Computed values

compound	symmetry	case	theory	result
Fe1 Ni2 Pt1	Pmmm	-	DFT (PBEsol)	average DOS within approximately ±0.2 eV of the Fermi level 1.058 states/eV per atom; average vF 2.696 10⁵ m/s; spin polarization near the Fermi level -54.96 %; largest local magnetic moment (spin contribution) 2.811 μB
S3 Se3 Sn2 Ta1	Cm	isolated sheet, 1 ML	optB86b-vdW	average DOS within approximately ±0.2 eV of the Fermi level 0.198 states/eV per atom
Co2 Ni1 Si6(10-10) surface	P-3m1	film thickness 13.1 Å	DFT (PBE)	average DOS within approximately ±0.2 eV of the Fermi level 0.367 states/eV per atom
HfTaSe4	C2/m	-	DFT-LDA	average DOS within approximately ±0.2 eV of the Fermi level 0.328 states/eV per atom
Ag	-	(0001) surface slab, approximately 7 Å thick, with Co on the outermost Ag sites	DFT (PBEsol)	average DOS within approximately ±0.2 eV of the Fermi level 2.195 states/eV per atom; spin polarization near the Fermi level -83.96 %; largest local magnetic moment (spin contribution) 1.872 μB
Nb1 W1(010) surface	Cmmm	film thickness 9.0 Å	WC	average DOS within approximately ±0.2 eV of the Fermi level 0.858 states/eV per atom
Mo1 P2(010) surface	Cmc21	film thickness 16.7 Å	DFT (PBEsol)	average DOS within approximately ±0.2 eV of the Fermi level 0.240 states/eV per atom
Ru2PAs	Pmc21	(010) surface, 6.5 Å film	DFT (PBE)	average DOS within approximately ±0.2 eV of the Fermi level 0.600 states/eV per atom
Ni1 S4 Zn1(010) surface	P21/c	film thickness 8.6 Å	r2SCAN meta-GGA	average DOS within approximately ±0.2 eV of the Fermi level 0.460 states/eV per atom
Cu5 Ni1(010) surface	C2/m	film thickness 3.8 Å	DFT (PBE)	average DOS within approximately ±0.2 eV of the Fermi level 0.576 states/eV per atom
2H-TaS2	P63/mmc	sheet, 1 layer	DFT-LDA	average DOS within approximately ±0.2 eV of the Fermi level 0.752 states/eV per atom
Nb1 S8 W3	Cm	isolated sheet, 2L	PBE+D3(BJ)	average DOS within approximately ±0.2 eV of the Fermi level 0.324 states/eV per atom